Relaxed structures from a DFT study of these cases:
- a Ga vacancy with added 3 H near the interface of Si3N4 on the polar faces of Al0.25Ga0.75N
- a Ga vacancy near the interface of Si3N4 on the polar faces of Al0.25Ga0.75N

They can include metastable forms and reference structures, such as a clean host or a free molecule. Learned potentials proposed many of the starting structures, and made any amorphous part.

A periodic cell (Al20Ga54H24N146Si50, charge +1, net moment 1 μB), relaxed in r2SCAN:
294
Lattice="11.4786 0 0 -0.4415 11.4701 0 -0.3003 -0.2072 23.7841" pbc="T T T"
N 10.183 1.208 0.449
N 0.033 6.627 0.523
N 9.164 4.41 0.668
N 6.973 1.987 0.766
N 3.816 2.717 0.829
N 0.736 3.518 0.829
N 6.07 5.028 0.757
N 2.106 8.902 0.827
N 10.537 9.681 0.789
N 4.284 11.085 0.768
N 1.618 0.416 0.941
N 3.081 5.804 0.942
N 8.268 7.363 0.879
N 5.214 8.043 0.888
N 7.423 10.425 0.961
Ga 8.723 2.504 1.227
Al 9.205 10.976 1.242
Al 0.385 1.678 1.343
Ga 10.109 7.841 1.264
Ga 6.511 0.291 1.414
Ga 3.342 0.896 1.429
Ga 5.673 3.192 1.389
Ga 10.938 4.869 1.39
Ga 7.817 5.567 1.428
Al 4.748 6.27 1.437
Ga 1.773 7.056 1.363
Al 0.815 10.186 1.391
Ga 2.559 4.093 1.45
Ga 6.962 8.633 1.504
Ga 3.883 9.336 1.483
N 8.772 2.521 3.237
N 10.072 7.808 3.221
N 9.172 10.958 3.159
N 0.344 1.752 3.262
N 5.644 3.322 3.346
N 10.955 4.841 3.299
N 7.806 5.538 3.346
N 0.813 10.067 3.318
N 6.494 0.22 3.357
N 3.465 0.956 3.378
N 2.56 4.061 3.397
N 4.807 6.329 3.357
N 1.727 7.12 3.358
N 6.927 8.615 3.412
N 3.877 9.327 3.409
Ga 10.457 9.626 3.77
Ga 1.66 0.437 3.901
Ga 10.076 1.244 3.908
Ga 6.982 2.021 3.922
Ga 9.191 4.291 3.94
Al 3.029 5.834 3.921
Ga 8.304 7.333 3.938
Ga 7.412 10.437 3.927
Ga 3.888 2.759 3.974
Ga 0.791 3.516 3.962
Al 6.072 5.057 3.961
Ga -0.045 6.609 3.962
Al 5.202 8.078 3.991
Al 2.117 8.864 3.981
Ga 4.32 11.149 4.027
N 10.266 9.606 5.721
N 6.102 5.047 5.846
N 2.995 5.853 5.846
N 1.706 0.471 5.884
N 10.092 1.23 5.867
N 6.984 1.965 5.896
N 3.9 2.78 5.918
N 0.774 3.536 5.918
N 9.254 4.309 5.891
N -0.015 6.564 5.905
N 8.313 7.35 5.863
N 5.209 8.114 5.871
N 2.211 8.85 5.888
H -0.323 10.063 5.881
N 7.353 10.459 5.882
N 4.348 11.137 5.987
Al 6.524 0.227 6.527
Ga 8.762 2.514 6.503
Ga 5.677 3.276 6.531
Ga 2.564 4.065 6.524
Al 10.988 4.811 6.518
Ga 7.868 5.563 6.49
Ga 4.774 6.316 6.516
Al 1.721 7.1 6.501
Ga 10.088 7.82 6.526
Ga 6.984 8.633 6.489
Al 3.965 9.346 6.531
Ga 9.099 10.958 6.488
Ga 3.487 1.026 6.576
Ga 0.377 1.733 6.568
Ga 1.316 10.264 6.792
N 6.547 0.217 8.433
N 8.776 2.497 8.448
N 11.014 4.785 8.415
N 7.817 5.539 8.424
N 1.74 7.108 8.389
N 10.065 7.781 8.387
N 6.955 8.621 8.436
N 3.958 9.321 8.42
N 9.162 10.956 8.428
N 3.453 1.043 8.539
N 0.438 1.701 8.537
N 5.645 3.291 8.491
N 2.624 4.019 8.488
N 4.832 6.317 8.478
N 1.006 10.243 8.575
H 9.871 10.258 8.686
Ga 9.213 4.323 9.008
Al 6.115 5.038 9.046
Ga -0.05 6.648 9.005
Ga 8.341 7.36 8.992
Al 5.242 8.088 9.033
Ga 10.117 1.24 9.107
Ga 6.995 2.002 9.081
Al 3.919 2.783 9.107
Ga 0.852 3.526 9.124
Ga 3.023 5.829 9.09
Ga 7.418 10.391 9.086
Ga 4.311 11.136 9.059
Al 1.742 0.465 9.21
Ga 2.154 8.862 9.161
N 9.207 4.33 10.94
N 6.143 5.021 10.944
N -0.001 6.675 10.944
N 8.363 7.405 10.914
N 5.233 8.097 10.925
N 10.086 1.313 11.048
N 3.926 2.793 11.016
N 7.463 10.423 11.048
N 4.278 11.06 11.009
N 1.725 0.496 11.142
N 7.053 1.991 11.059
N 0.832 3.515 11.135
N 2.975 5.858 11.053
N 2.199 8.824 11.126
Ga 10.976 4.89 11.508
Ga 6.484 0.175 11.581
Al 8.798 2.6 11.565
Ga 5.7 3.252 11.627
Ga 7.88 5.637 11.568
Ga 4.799 6.285 11.555
Ga 10.11 7.899 11.577
Ga 7.006 8.608 11.569
Al 3.955 9.276 11.621
Ga 3.523 0.998 11.709
Al 0.363 1.732 11.67
Al 1.677 7.091 11.689
Ga 2.615 4.072 11.763
Ga 9.105 11.108 11.828
N 10.574 9.826 11.925
Ga 1.036 10.179 11.934
H 10.491 9.584 12.924
H 0.212 1.556 13.247
H 3.853 1.178 13.308
N 6.109 -0.005 13.412
N 8.934 2.945 13.379
N 10.797 5.183 13.444
N 8.054 5.753 13.495
N 5 6.115 13.463
N 9.984 7.742 13.503
N 6.988 8.273 13.454
N 1.404 7.146 13.57
N 4.075 8.689 13.572
N 5.589 3.158 13.732
N 2.977 4.268 13.685
N 9.01 0.027 13.83
H -0.025 4.5 13.848
Si 9.145 4.56 13.927
N 1.641 9.84 13.861
H 6.564 3.393 13.951
Si 8.388 7.39 14.018
H 4.273 9.623 13.969
Si -0.209 6.808 14.131
Si 5.496 7.627 14.053
Si 4.602 4.658 14.232
H 0.452 2.662 14.303
Si 2.406 8.338 14.341
Si 5.581 1.334 14.409
H 9.317 11.008 14.373
Si 6.952 11.199 14.5
Si 8.818 1.741 14.577
N 0.549 3.4 15.016
N 7.233 1.4 15.144
Si 0.923 10.606 15.133
Si 2.15 3.933 15.158
N 1.528 0.815 15.37
N 10.686 10.644 15.523
N 9.197 4.321 15.598
N 3.347 2.774 15.722
N 8.464 7.855 15.719
N 4.648 0.478 15.758
N 10.09 1.843 15.768
N 5.693 7.656 15.763
N 6.583 10.182 15.792
N -0.381 6.784 15.879
Si 10.608 3.463 16.037
N 4.73 4.845 15.958
N 2.814 8.039 16.028
Si -0.107 0.809 16.126
Si 3.025 1.183 16.13
H 9.021 5.112 16.204
N 1.955 5.276 16.263
Si 7.039 8.593 16.302
Si 9.805 7.582 16.754
Si 4.382 7.938 16.763
N 1.291 10.033 16.77
Si 5.267 10.877 16.781
H 6.421 2.059 16.917
Si 4.561 3.361 16.853
Si 0.493 5.758 17.023
Si 3.454 5.413 17.065
Si -0.367 10.201 17.154
N 4.244 9.588 17.387
N 11.073 4.214 17.474
Si 2.511 9.168 17.469
N 5.699 2.362 17.579
H 6.813 6.047 17.692
N 2.593 1.368 17.776
N 10.298 8.918 17.792
N -0.147 0.322 17.852
N 9.4 6.435 17.948
N 6.851 0.128 18.032
N 3.495 4.008 18.048
N 4.071 6.709 17.965
N 7.081 8.772 18.012
H 1.98 0.651 18.142
H 8.74 2.145 18.498
N 0.605 6.752 18.452
Si 7.927 5.995 18.652
Si 7.369 10.365 18.737
Si 2.668 2.737 18.794
Si 10.057 3.889 18.914
Si 5.915 1.278 19.017
N 9.638 2.209 18.971
N 8.353 4.431 19.2
Si 10.566 6.515 19.235
N 2.112 8.848 19.196
Si 10.356 0.689 19.271
N 8.977 10.675 19.354
Si 10.108 9.3 19.497
Si 6.501 8.131 19.579
Si 4.279 6.286 19.69
N 4.976 -0.06 19.809
N 1.296 3.031 19.817
Si 1.606 7.27 19.803
N 10.93 4.979 19.936
N 3.815 2.305 19.968
N 5.422 4.904 20.015
N 2.567 5.86 20.128
N 7.496 6.865 20.103
N 4.894 7.93 20.136
N 6.398 2.48 20.232
N 9.899 7.777 20.174
N 6.636 9.761 20.175
N 2.138 0.325 20.348
Si 7.108 4.048 20.296
N -0.03 9.893 20.449
Si 1.714 10.069 20.433
Si 1.126 4.655 20.47
Si 3.769 0.745 20.645
Si 4.892 3.372 20.613
Si 4.779 9.742 20.66
Si 1.121 1.597 20.902
N 10.982 0.94 20.987
H -0.391 10.708 20.964
Si 8.693 7.38 21.323
N 0.706 7.37 21.415
H 0.165 8.236 21.375
N 3.131 9.885 21.529
Si 7.26 10.104 21.772
N 8.359 0.294 21.997
N 7.338 4.328 22.032
N 0.777 4.83 22.181
N 9.543 6.033 22.209
N 8.207 8.757 22.171
H 7.553 0.841 22.322
N 4.063 0.95 22.323
N 4.494 3.653 22.263
N 5.524 10.158 22.261
Si 9.797 1.268 22.358
N 1.657 2.295 22.389
N 10.1 3.046 22.362
H 5.461 6.146 22.385
Si -0.165 6.24 22.493
Si 8.95 4.41 22.68
Si 5.752 4.756 22.791
Si 4.038 10.836 22.806
Si 3.41 2.417 22.893
Si 0.36 3.351 22.889
H 10.199 9.455 23.547
H 1.883 8.677 23.59
H 7.893 7.305 23.652
H 4.932 7.89 23.651
H 6.846 10.121 23.776

A periodic cell (Al20Ga54H24N146Si50, charge +1, net moment 1 μB), relaxed in r2SCAN:
294
Lattice="11.4786 0 0 -0.4415 11.4701 0 -0.3003 -0.2072 23.7841" pbc="T T T"
H 7.158 10.316 0
N 10.189 1.202 0.456
N 0.039 6.621 0.529
N 9.169 4.404 0.675
N 6.981 1.98 0.774
N 3.824 2.71 0.835
N 0.742 3.513 0.835
N 6.078 5.021 0.763
N 2.114 8.894 0.834
N 10.544 9.673 0.795
N 4.29 11.078 0.776
N 1.626 0.407 0.945
N 3.091 5.799 0.943
N 8.278 7.357 0.886
N 5.224 8.036 0.895
N 7.431 10.417 0.969
Ga 8.732 2.497 1.229
Al 9.213 10.968 1.247
Al 0.395 1.671 1.342
Ga 10.118 7.833 1.27
Ga 6.518 0.282 1.417
Ga 3.349 0.89 1.432
Ga 5.68 3.186 1.391
Ga 2.57 4.091 1.45
Ga 10.945 4.863 1.394
Ga 7.824 5.561 1.433
Al 4.754 6.263 1.44
Ga 1.785 7.045 1.364
Al 0.824 10.178 1.395
Ga 6.971 8.624 1.512
Ga 3.892 9.328 1.487
N 8.783 2.512 3.241
N 10.083 7.8 3.23
N 9.183 10.948 3.166
N 0.354 1.741 3.263
N 10.966 4.832 3.306
N 0.822 10.059 3.322
N 6.505 0.211 3.362
N 3.476 0.947 3.383
N 5.657 3.314 3.351
N 2.573 4.05 3.398
N 7.819 5.532 3.353
N 4.823 6.321 3.362
N 1.737 7.113 3.366
N 6.94 8.605 3.421
N 3.889 9.318 3.415
Ga 10.467 9.617 3.775
Ga 1.672 0.427 3.901
Ga 10.088 1.235 3.909
Ga 6.994 2.011 3.924
Ga 9.199 4.282 3.939
Al 3.043 5.823 3.911
Ga 8.317 7.326 3.949
Ga 7.423 10.428 3.931
Ga 3.9 2.75 3.974
Ga 0.806 3.504 3.955
Al 6.086 5.049 3.965
Ga -0.033 6.602 3.967
Al 5.215 8.069 3.996
Al 2.128 8.857 3.981
Ga 4.332 11.14 4.03
N 10.283 9.598 5.732
N 3.016 5.837 5.84
N 1.719 0.456 5.887
N 10.106 1.22 5.868
N 6.999 1.953 5.903
N 3.918 2.768 5.921
N 0.793 3.516 5.912
N 9.263 4.297 5.892
N 6.123 5.038 5.852
N 0 6.55 5.915
N 8.334 7.346 5.879
N 5.223 8.105 5.879
N 2.225 8.844 5.889
H -0.312 10.074 5.876
N 7.364 10.446 5.885
N 4.363 11.128 5.992
Al 6.539 0.215 6.532
Ga 8.775 2.501 6.504
Ga 5.694 3.267 6.532
Ga 2.58 4.052 6.517
Al 11.002 4.782 6.496
Ga 7.886 5.558 6.498
Ga 4.791 6.303 6.513
Al 1.748 7.088 6.48
Ga 6.998 8.626 6.495
Al 3.976 9.338 6.531
Ga 9.115 10.943 6.498
Ga 3.5 1.015 6.576
Ga 0.392 1.717 6.565
Ga 10.108 7.817 6.553
Ga 1.32 10.249 6.798
N 6.542 0.213 8.444
N 11.034 4.736 8.39
N 7.84 5.544 8.441
N 1.78 7.094 8.367
N 10.107 7.765 8.421
N 3.969 9.311 8.423
N 9.059 11.056 8.407
N 3.467 1.038 8.54
N 0.456 1.682 8.539
N 8.783 2.504 8.453
N 5.664 3.289 8.494
N 2.642 4.006 8.485
N 4.854 6.306 8.478
N 6.97 8.611 8.451
N 1.029 10.234 8.586
Ga 0.003 6.583 8.901
Ga 9.234 4.325 9.008
Ga 8.376 7.37 8.992
Al 5.25 8.075 9.028
Ga 10.136 1.25 9.117
Ga 7.004 1.996 9.086
Al 3.94 2.776 9.11
Ga 0.88 3.497 9.12
Al 6.137 5.032 9.052
Ga 3.05 5.812 9.086
Ga 7.414 10.381 9.106
Ga 4.311 11.126 9.065
Al 1.764 0.454 9.213
Ga 2.165 8.845 9.158
H 10.671 10.063 10.439
N 9.227 4.344 10.947
N 0.126 6.462 10.861
N 8.359 7.438 10.936
N 5.214 8.087 10.922
N 3.948 2.786 11.014
N 6.169 5.024 10.952
N 2.988 5.841 11.043
H 10.669 6.84 10.979
N 4.275 11.051 11.016
N 1.744 0.471 11.149
N 10.089 1.352 11.057
N 7.061 1.99 11.066
N 0.878 3.443 11.14
N 2.192 8.802 11.128
N 7.453 10.424 11.076
N 10.596 9.953 11.461
Ga 6.467 0.185 11.598
Al 8.791 2.621 11.571
Ga 5.709 3.254 11.648
Ga 11.019 4.738 11.553
Ga 7.896 5.645 11.589
Ga 4.805 6.269 11.567
Ga 6.935 8.621 11.587
Al 3.944 9.271 11.624
Ga 3.531 1.002 11.72
Al 0.385 1.689 11.686
Al 1.718 7.069 11.707
Ga 2.64 4.056 11.792
Ga 9.805 8.305 11.783
Ga 9.058 11.195 11.864
Ga 1.064 10.167 11.969
H 3.833 1.175 13.315
H 0.197 1.477 13.254
N 6.1 0.01 13.427
N 8.947 2.96 13.385
N 10.799 5.219 13.446
N 8.075 5.773 13.507
N 5.007 6.118 13.465
N 9.966 7.839 13.547
N 6.973 8.278 13.466
N 1.385 7.178 13.555
N 4.063 8.701 13.573
N 5.582 3.165 13.729
N 2.954 4.287 13.664
N 9.016 0.029 13.835
H -0.017 4.562 13.907
Si 9.154 4.574 13.941
N 1.607 9.852 13.859
H 6.548 3.408 13.974
H 4.268 9.633 13.972
Si -0.211 6.851 14.126
Si 8.357 7.396 14.059
Si 5.478 7.623 14.065
Si 4.557 4.663 14.224
H 0.438 2.656 14.3
Si 2.394 8.352 14.345
Si 5.56 1.349 14.434
H 9.325 11.009 14.386
Si 6.943 11.214 14.514
Si 8.817 1.761 14.592
N 0.544 3.405 14.995
N 7.236 1.411 15.149
Si 2.171 3.905 15.125
Si 0.895 10.619 15.14
N 1.514 0.821 15.386
N 10.664 10.653 15.537
N 9.205 4.328 15.605
N 3.369 2.742 15.708
N 8.446 7.851 15.742
N 4.643 0.46 15.772
N 10.087 1.849 15.779
N 5.68 7.663 15.771
N 6.582 10.187 15.799
N -0.394 6.796 15.869
Si 10.619 3.466 16.038
N 4.707 4.842 15.953
N 2.8 8.048 16.023
Si -0.113 0.815 16.15
Si 3.016 1.184 16.153
H 9.029 5.109 16.224
N 1.946 5.261 16.246
Si 7.022 8.6 16.318
Si 4.535 3.35 16.847
Si 9.799 7.586 16.768
Si 4.364 7.933 16.77
N 1.274 10.028 16.767
Si 5.256 10.873 16.793
H 6.416 2.069 16.931
Si 0.497 5.755 17.013
Si 3.437 5.399 17.062
Si -0.38 10.203 17.165
N 4.235 9.581 17.397
N 11.075 4.214 17.475
Si 2.5 9.172 17.472
N 5.688 2.367 17.587
H 6.809 6.047 17.696
N 2.584 1.356 17.796
N 10.287 8.92 17.801
N -0.158 0.32 17.867
N 9.396 6.429 17.95
N 6.845 0.126 18.04
N 4.048 6.704 17.963
N 7.073 8.773 18.023
N 3.483 4.007 18.056
H 2.03 0.619 18.204
N 0.602 6.753 18.444
H 8.729 2.146 18.527
Si 7.923 5.992 18.657
Si 7.362 10.366 18.749
Si 2.664 2.735 18.799
Si 10.057 3.888 18.918
Si 5.905 1.281 19.02
N 9.636 2.209 18.982
N 8.35 4.429 19.203
Si 10.566 6.511 19.234
N 2.101 8.85 19.2
Si 10.35 0.688 19.285
N 8.97 10.673 19.368
Si 10.101 9.298 19.51
Si 6.495 8.127 19.587
Si 4.269 6.278 19.687
N 4.97 -0.064 19.815
N 1.291 3.027 19.826
Si 1.602 7.267 19.802
N 10.929 4.979 19.938
N 3.809 2.302 19.979
N 5.419 4.904 20.022
N 2.559 5.858 20.133
N 7.494 6.863 20.108
N 4.886 7.924 20.136
N 6.394 2.478 20.238
N 9.897 7.77 20.175
N 6.631 9.757 20.184
Si 7.104 4.046 20.3
N 2.134 0.318 20.365
Si 1.71 10.064 20.446
Si 1.125 4.652 20.474
N -0.036 9.889 20.463
Si 4.888 3.372 20.616
Si 3.766 0.743 20.654
Si 4.774 9.738 20.666
Si 1.12 1.595 20.91
N 10.98 0.936 20.998
H -0.395 10.707 20.974
Si 8.692 7.375 21.327
N 0.702 7.367 21.416
H 0.16 8.231 21.378
N 3.129 9.876 21.538
Si 7.258 10.099 21.779
N 8.358 0.29 22.008
N 7.34 4.325 22.037
N 0.775 4.826 22.185
N 9.543 6.03 22.216
N 8.208 8.752 22.176
H 7.552 0.836 22.337
N 4.064 0.943 22.332
N 4.496 3.649 22.27
N 5.523 10.15 22.268
Si 9.797 1.263 22.365
N 1.659 2.291 22.397
N 10.101 3.041 22.37
H 5.462 6.143 22.395
Si -0.164 6.236 22.496
Si 8.952 4.406 22.685
Si 5.754 4.752 22.795
Si 4.039 10.829 22.812
Si 3.414 2.412 22.898
Si 0.363 3.348 22.895
H 1.893 8.669 23.596
H 10.207 9.446 23.553
H 7.902 7.299 23.66
H 4.943 7.884 23.658

A periodic cell (Al20Ga54H24N146Si50, charge +1, net moment 1 μB), relaxed in r2SCAN:
294
Lattice="11.4786 0 0 -0.4415 11.4701 0 -0.3003 -0.2072 23.7841" pbc="T T T"
H 7.259 10.323 0.013
N 10.197 1.204 0.468
N 0.043 6.632 0.536
N 9.175 4.41 0.677
N 6.989 1.984 0.772
N 3.832 2.718 0.833
N 0.75 3.524 0.835
N 6.09 5.029 0.766
N 2.127 8.9 0.829
N 10.562 9.683 0.808
N 4.303 11.085 0.773
N 1.637 0.42 0.94
N 8.302 7.37 0.909
N 5.241 8.042 0.896
N 3.099 5.803 0.955
N 7.465 10.426 0.996
Ga 8.738 2.501 1.24
Al 0.402 1.681 1.349
Ga 10.137 7.86 1.324
Al 9.248 10.968 1.303
Ga 6.537 0.284 1.42
Ga 3.361 0.896 1.436
Ga 5.691 3.19 1.399
Ga 10.95 4.873 1.4
Ga 7.838 5.573 1.445
Al 4.772 6.273 1.448
Ga 1.784 7.057 1.372
Al 0.839 10.188 1.403
Ga 2.574 4.087 1.46
Ga 6.986 8.633 1.529
Ga 3.904 9.333 1.486
N 8.788 2.517 3.246
N 9.225 10.937 3.221
N 0.358 1.756 3.262
N 10.964 4.843 3.308
N 10.103 7.839 3.279
N 0.864 10.075 3.313
N 6.523 0.21 3.364
N 3.49 0.956 3.379
N 5.662 3.32 3.355
N 2.576 4.057 3.403
N 7.824 5.545 3.363
N 4.821 6.326 3.365
N 1.739 7.107 3.358
N 6.945 8.61 3.434
N 3.9 9.32 3.409
Ga 1.683 0.447 3.907
Ga 10.096 1.244 3.927
Ga 6.998 2.014 3.93
Al 3.042 5.827 3.929
Ga 10.545 9.644 3.916
Ga 7.447 10.43 3.95
Ga 3.904 2.753 3.987
Ga 0.801 3.518 3.966
Ga 9.201 4.288 3.952
Al 6.089 5.055 3.973
Ga -0.034 6.608 3.988
Ga 8.332 7.343 3.969
Al 5.218 8.077 4.007
Al 2.143 8.851 3.981
Ga 4.343 11.142 4.027
N 1.695 0.462 5.88
N 10.096 1.231 5.88
N 6.988 1.956 5.903
N 3.896 2.747 5.931
N 0.775 3.537 5.921
N 9.254 4.3 5.903
N 6.106 5.04 5.858
N 3 5.838 5.851
N -0.021 6.552 5.927
N 8.33 7.359 5.894
N 5.192 8.123 5.888
N 2.173 8.842 5.881
N 10.537 9.651 5.868
N 7.409 10.451 5.9
N 4.365 11.125 5.982
Al 6.543 0.21 6.522
Ga 8.764 2.501 6.51
Ga 5.671 3.259 6.531
Ga 2.568 4.046 6.521
Al 10.986 4.805 6.525
Ga 7.876 5.564 6.5
Ga 4.775 6.315 6.516
Al 1.719 7.089 6.489
Ga 6.981 8.636 6.497
Al 3.898 9.357 6.517
Ga 0.84 10.137 6.488
Ga 9.2 10.914 6.479
Ga 3.452 0.96 6.556
Ga 0.382 1.731 6.551
Ga 10.111 7.865 6.559
N 6.524 0.215 8.433
N 11.002 4.776 8.423
N 7.817 5.542 8.435
N 1.731 7.087 8.385
N 10.098 7.879 8.442
N 6.946 8.616 8.446
N 3.938 9.32 8.413
N 9.127 10.952 8.435
N 3.414 0.99 8.528
N 0.416 1.681 8.534
N 8.765 2.486 8.459
N 5.629 3.275 8.496
N 2.611 3.993 8.489
N 4.823 6.305 8.481
N 0.94 10.186 8.472
H 0.048 9.742 8.711
H 9.719 10.16 8.698
Ga 9.203 4.314 9.015
Al 6.11 5.027 9.045
Ga -0.073 6.641 9.008
Ga 8.364 7.37 8.993
Al 5.235 8.076 9.023
Ga 10.095 1.228 9.119
Ga 6.984 1.995 9.083
Al 3.899 2.746 9.094
Ga 0.835 3.512 9.123
Ga 3.015 5.803 9.085
Ga 2.193 8.823 9.116
Ga 7.382 10.393 9.086
Ga 4.306 11.128 9.059
Al 1.716 0.454 9.178
H 10.656 10.01 10.483
N 9.197 4.315 10.947
N 6.131 5.001 10.949
N -0.012 6.652 10.949
N 8.35 7.388 10.919
N 5.216 8.08 10.918
N 3.907 2.76 11.007
N 4.266 11.044 11.008
N 1.689 0.444 11.106
N 10.067 1.288 11.066
N 7.042 1.978 11.064
N 0.82 3.491 11.14
N 2.967 5.834 11.052
N 2.184 8.809 11.095
N 7.439 10.413 11.055
Ga 10.967 4.876 11.511
Ga 4.79 6.27 11.55
N 10.572 9.805 11.482
Ga 6.464 0.167 11.585
Al 8.787 2.588 11.572
Ga 5.679 3.231 11.611
Ga 7.871 5.628 11.568
Ga 10.1 7.897 11.584
Ga 6.992 8.592 11.557
Al 3.94 9.261 11.605
Ga 3.485 0.963 11.706
Al 0.351 1.704 11.663
Al 1.667 7.071 11.675
Ga 2.607 4.045 11.751
Ga 9.083 11.072 11.854
Ga 1.011 10.133 11.959
H 0.23 1.519 13.244
H 3.72 1.122 13.287
N 6.11 0.015 13.423
N 8.934 2.945 13.386
N 10.785 5.202 13.447
N 8.061 5.77 13.497
N 4.996 6.111 13.463
N 9.99 7.806 13.491
N 6.979 8.284 13.451
N 1.404 7.137 13.56
N 4.062 8.688 13.563
N 5.587 3.141 13.747
N 2.985 4.256 13.687
N 9.03 0 13.83
H 6.569 3.384 13.934
H -0.029 4.53 13.857
Si 9.141 4.568 13.929
N 1.6 9.824 13.852
Si 8.395 7.415 14.006
Si 5.492 7.629 14.049
H 4.261 9.623 13.957
Si -0.221 6.838 14.117
Si 4.61 4.655 14.239
H 0.452 2.669 14.297
Si 2.397 8.329 14.335
Si 5.633 1.345 14.446
H 9.334 10.977 14.384
Si 6.963 11.183 14.497
Si 8.842 1.734 14.577
N 0.546 3.41 15.007
Si 0.903 10.604 15.131
N 7.269 1.386 15.16
Si 2.143 3.944 15.161
N 1.532 0.811 15.373
N 10.675 10.657 15.538
N 9.194 4.326 15.601
N 3.337 2.786 15.728
N 8.464 7.863 15.714
N 4.662 0.498 15.762
N 10.102 1.848 15.772
N 5.689 7.659 15.76
N 6.584 10.18 15.794
N -0.384 6.8 15.871
Si 10.608 3.473 16.035
N 4.732 4.848 15.962
N 2.811 8.043 16.022
Si -0.099 0.816 16.142
Si 3.03 1.186 16.126
H 9.024 5.12 16.205
N 1.954 5.287 16.26
Si 7.038 8.591 16.303
Si 9.803 7.592 16.753
Si 4.378 7.944 16.759
N 1.284 10.028 16.763
Si 5.273 10.88 16.785
H 6.439 2.079 16.933
Si 4.564 3.368 16.86
Si 0.49 5.772 17.018
Si 3.452 5.419 17.067
Si -0.368 10.206 17.163
N 4.241 9.595 17.38
N 11.078 4.222 17.471
Si 2.508 9.172 17.467
N 5.704 2.374 17.584
H 6.817 6.05 17.692
N 2.601 1.371 17.775
N 10.295 8.924 17.797
N -0.135 0.329 17.866
N 9.402 6.441 17.947
N 6.854 0.132 18.034
N 3.492 4.012 18.047
N 4.069 6.716 17.964
N 7.081 8.774 18.013
H 1.98 0.658 18.134
N 0.606 6.761 18.45
H 8.741 2.15 18.522
Si 7.93 5.999 18.652
Si 7.373 10.368 18.74
Si 2.672 2.739 18.8
Si 10.063 3.895 18.914
Si 5.917 1.283 19.023
N 9.648 2.215 18.976
N 8.359 4.434 19.198
Si 10.568 6.521 19.235
N 2.114 8.854 19.195
Si 10.363 0.694 19.283
N 8.98 10.682 19.358
Si 10.109 9.304 19.504
Si 6.506 8.133 19.582
Si 4.282 6.291 19.691
N 4.981 -0.057 19.811
N 1.302 3.035 19.822
Si 1.607 7.276 19.804
N 10.936 4.985 19.935
N 3.826 2.307 19.967
N 5.425 4.908 20.013
N 2.569 5.865 20.127
N 7.5 6.867 20.105
N 4.897 7.934 20.135
N 6.406 2.485 20.234
N 9.901 7.779 20.178
N 6.642 9.764 20.177
Si 7.117 4.052 20.3
N 2.143 0.331 20.35
Si 1.719 10.074 20.435
Si 1.129 4.661 20.475
N -0.025 9.897 20.452
Si 4.899 3.377 20.617
Si 3.775 0.747 20.65
Si 4.784 9.745 20.664
Si 1.127 1.601 20.91
N 10.989 0.942 20.997
H -0.386 10.71 20.97
Si 8.696 7.38 21.33
N 0.709 7.374 21.417
H 0.17 8.24 21.379
N 3.137 9.891 21.529
Si 7.263 10.105 21.777
N 8.366 0.294 22.01
N 7.349 4.33 22.035
N 0.781 4.835 22.186
N 9.55 6.034 22.215
N 8.208 8.756 22.176
N 4.072 0.952 22.327
N 4.505 3.656 22.268
N 5.531 10.158 22.263
H 7.564 0.837 22.352
Si 9.806 1.263 22.378
N 1.668 2.301 22.393
N 10.11 3.043 22.374
H 5.471 6.144 22.392
Si -0.161 6.247 22.505
Si 8.959 4.41 22.691
Si 5.766 4.756 22.801
Si 4.05 10.838 22.812
Si 3.422 2.419 22.899
Si 0.369 3.355 22.897
H 1.902 8.672 23.591
H 10.208 9.452 23.568
H 7.943 7.315 23.682
H 4.969 7.891 23.659
